First-principles data

Within r2SCAN, TiPd2Cu (I4/mmm) is found to have an abs(C_Q) for Pd of 54.1 MHz, a position of the highest-frequency peak in the palladium NQR spectrum of 16.2 MHz, a principal EFG component V_zz at the Cu site of -4.53 ×10²¹ V/m², a quadrupole asymmetry parameter for copper of 0.00, an abs(C_Q) for Cu of 24.1 MHz and a position of the highest-frequency peak in the copper NQR spectrum of 12.0 MHz.
orthorhombic Ba-Cu-Ga compound Ba₂Cu₅Ga₄ (Fmmm, #69) was studied in r2SCAN, where its DOS at the Fermi level equals 0.41 per eV per atom.
Within r2SCAN, the 99Ru Mössbauer parameters of tetragonal Ru-Mn-Al compound Ru₂MnAl (P4/mmm, #123) is found to have a Ru isomer shift δ (vs. Ru metal) of -0.25 mm/s, a quadrupolar coupling constant at the Ru nucleus of 0.22 mm/s, a principal EFG component V_zz at the Ru site of 2.84 ×10²¹ V/m² and a quadrupole asymmetry parameter for ruthenium of 0.50.
Within r2SCAN, Cr3SnN (P-4m2) is found to have a size of the spin moment per chromium atom with spin-orbit interaction included of 2.65 μ_B.
Within r2SCAN, monoclinic Zr₂Cr₄Ge₃C₃ (C2/c, #15) is found to have a ΔE_f of -0.34 eV per atom.
monoclinic thulium copper tungsten oxide TmCuW₂O₈ (P2/c, #13) was studied in r²SCAN shifted to the HSE06 gap, where its refractive index n_b at 589 nm equals 2.51, its refractive index at 589 nm in a direction 35° from the a axis equals 2.79 and its refractive index at 589 nm at 11° to the c axis equals 3.07.
Within r²SCAN+U shifted to the HSE06 gap, triclinic K₂Fe(SO₄)₂·2H₂O (P1̄, #2) is found to have a refractive index at 589 nm at 20° to the c axis of 1.57, a refractive index at 589 nm in a direction 60° from the b axis of 1.59 and a refractive index at 589 nm in a direction 25° from the a axis of 1.60.
Within r²SCAN+U, monoclinic strontium nickel fluoride SrNiF₄ (P2₁/c, #14) is found to have a mean Ni spin moment together with the spin it induces in its surroundings of 2 μ_B.
Within r2SCAN, tetragonal Co-Zn compound Co₄Zn₅ (I4/mmm, #139) is found to have a real part ε_1 of the complex permittivity for 633 nm light of 0.46 and an imaginary permittivity ε″ at 633 nm of 14.
Within HSE06, orthorhombic RbY(TeO₃)₂ (Pnma, #62) is found to have a theoretical minimum vertical gap between the valence and conduction bands of 4.29 eV, a theoretical E_g (with SOC) of 4.28 eV and a theoretical minimum direct band gap with spin-orbit coupling of 4.28 eV.
orthorhombic titanium tungsten germanide TiWGe (Pnma, #62) was studied in r2SCAN, where its mean atomic volume equals 15.8 Å³/atom.
tetragonal strontium iron palladium arsenide SrFePdAs₂ (I4̄m2, #119) was studied in r2SCAN, where its net magnetization equals 0.00 μB per atom.